{"compound": "HfO2", "space_group": "Pca21", "system": "Zr on Hf's site next to a vacancy of O, charge +1, spin 1/2, on the O site with 3 Hf at a mean 2.10 Å, about C1 symmetry", "method": "PBEsol on HSE06 geometries", "remark": "the electron may be partly the host's own", "integrated spin density summed over all Hf sites [electrons]": 0.36, "integrated spin density summed over all O sites [electrons]": 0.37, "integrated spin density summed over all Zr sites [electrons]": 0.26}
{"compound": "dissociation of adsorbed SiHOC(CH3)(CHC(CH3)(O)) into adsorbed SiOC(CH3)(CHC(CH3)(O)) and an adsorbed H atom on the (111) surface of Pt", "method": "harmonic transition-state theory on RPBE//rev-vdW-DF2", "log10 of the forward rate constant in s⁻¹ at 200 °C": 8.9, "log10 of the forward rate constant in s⁻¹ at 300 °C": 9.7, "log10 of the forward rate constant in s⁻¹ at 400 °C": 10.2, "common logarithm of the rate constant of the back reaction in s⁻¹ per site, at 300 °C and unit coverages": 9.6}
{"compound": "α-cristobalite SiO2(101) with a single-silanol density of 4.9 nm⁻²", "system": "band of the O-H stretch of OH bonded to Ru and Si (one mode per cell) at the reacting site after the step O-Ru(C5H5)* + HCOOH → O-Ru(O2CH)* + CpH (earlier: RuCp2 binds at O-H and loses Cp as CpH), in-plane cell area of 1.6 nm²", "method": "PBEsol", "remark": "not checked against measurements; the product may have lower forms", "integrated IR absorption intensity per cell, polarised along the surface normal [km/mol]": 29}
{"compound": "NbN", "space_group": "Fm-3m", "system": "hydrostatic tensile loading", "method": "r2SCAN", "remark": "not checked against measurements; in r2SCAN the structure is unstable, or nearly so, even before it's strained; earlier instabilities weren't tested", "theoretical isotropic tensile strength σth (first peak in true stress) [GPa]": 53.0, "mean linear engineering strain corresponding to the ideal strength [%]": 16, "normalised ideal triaxial strength σ_max/(3B)": 0.055}
{"compound": "amorphous phase of In-Ga-Zn-O with 2:1:3 cation stoichiometry", "system": "O atom (bonded to 1 Ga and 4 Zn; 2.95 Å from the defect) at an O vacancy (charge +2; the missing O was bonded to 1 In, 1 Ga and 2 Zn; nearest metals Zn at 2.1 Å, Zn at 2.3 Å, In at 2.4 Å, Ga at 2.4 Å and Zn at 3.3 Å)", "method": "HSE06 on r2SCAN geometries", "remark": "such values missed their lab check; a learned potential made the glass", "electric quadrupole coupling constant C_Q of the O-17 nucleus [MHz]": -1.46}
{"compound": "the reaction SiHI3* → SiI3* + H* on Si-terminated HfSi(210) (axes b < c < a)", "method": "harmonic transition-state theory on RPBE//rev-vdW-DF2", "remark": "an adsorbate has partly split; it probably has a faster way to split; only an estimate, as no saddle converged; further bonds break past the saddle", "log10 of the forward rate constant in s⁻¹ at 200 °C": 4.5, "log10 of the forward rate constant in s⁻¹ at 300 °C": 6.0, "log10 of the forward rate constant in s⁻¹ at 400 °C": 7.0, "common logarithm of the rate constant of the back reaction in s⁻¹ per site, at 300 °C and unit coverages": 1.7}
{"compound": "bare W(110)", "system": "C atom (bonded to 3 H and C; one of 2 alike) of intact adsorbed SiMe3(NEt2), coverage 0.88 per nm²", "method": "r2SCAN on r2SCAN+rVV10 geometries", "remark": "the hole is probably overscreened in this small cell; a charge-transfer final state, so the main line may lie higher", "net Bader charge of the core-ionized carbon atom, core-hole charge included [e]": -1.11, "Bader electrons gained by the adsorbate upon core-hole creation (overestimates the charge transfer)": 0.43}
{"compound": "reaction Ru(CH2CHCHCH2)(PhEt)* → Ru(PhEt)* + CH2CHCHCH2* on Ru(0001) precovered with 7.5 CO per nm²", "system": "1.59 nm² cell, PhEt: ethylbenzene", "method": "harmonic transition-state theory on RPBE//rev-vdW-DF2", "remark": "a lower path may have been missed; only an estimate, as no saddle converged; may be too fast, as any rise to the separated fragments isn't counted", "log10 of the probability of reaction per impinging gas molecule at 300 °C, provided the layer does not block it": -34.5}
{"compound": "β-Si3N4(0001) (NH2: 6.0/nm², NH: 6.0/nm²)", "system": "reaction N-Zr(NH2)(NMe2)2* + NH3 → N-Zr(NH2)2(NMe2)* + HNMe2 (co-reactant's ligand exchange; following N-H* + Zr(NMe2)4 → N-Zr(NMe2)3* + HNMe2 and then N-Zr(NMe2)3* + NH3 → N-Zr(NH2)(NMe2)2* + HNMe2; the grafted Zr is bonded to one NH and one NH2 of the surface), in-plane supercell area of 1.50 nm²", "method": "HSE06-D3(BJ)//r2SCAN+rVV10 with a ωB97M-V cluster correction", "remark": "not checked against measurements", "ΔE from infinitely separated reactants to infinitely separated products [eV]": 0.37, "energy of reaction with all products still adsorbed, relative to the isolated reactants [eV]": -0.49, "ΔE_des (gaseous product) [eV]": 0.86}
{"compound": "α-SnO", "system": "pair made of a hydrogen interstitial and a hydrogen interstitial, C1 geometry, q = +2", "method": "r2SCAN", "remark": "the structure may be metastable in r2SCAN", "length of the shortest H–O bond at the defect center [Å]": 0.982, "defect bond length d_H-O (2nd shortest) [Å]": 0.988, "net spin magnetic moment [μ_B]": 0}
{"compound": "Zn on Si's site near the interface of pseudomorphic Si0.75Ge0.25 on Si(001)", "system": "2.0 Å into the Si0.75Ge0.25 from interface 1, at a site bonded to 4 Si", "method": "r2SCAN", "remark": "one site in one model; the same calculation in HSE06 missed its lab check", "Fermi level position above the Si0.75Ge0.25 VBM where the stable charge state changes between -1 and -2 [eV]": 0.24}
{"compound": "amorphous In-Ga-Zn oxide (In:Ga:Zn = 5:1:3)", "system": "In atom (with a share of the trapped electrons; neighbours O at 2.12, 2.14, 2.31 and 2.56 Å; nearest metal In at 2.83 Å; 1.66 Å from the defect) at an O vacancy holding one H (charge -1; as H on metal; the missing O was bonded to 2 In and 2 Zn; nearest metals In at 1.7 Å, In at 2.0 Å, Zn at 2.3 Å, Zn at 2.9 Å and Ga at 3.6 Å)", "method": "HSE06 ΔSCF on r2SCAN geometries", "remark": "not checked against measurements; a learned potential made the glass; it may ionize in a larger cell; metals trap two of the electrons, and in HSE06 such forms are almost never as stable as charge +1; without the cell's charged background, about 0.2 eV higher per unit of positive charge", "In 3d XPS binding energy shift vs. the mean over In atoms in the defect-free film [eV]": -0.15}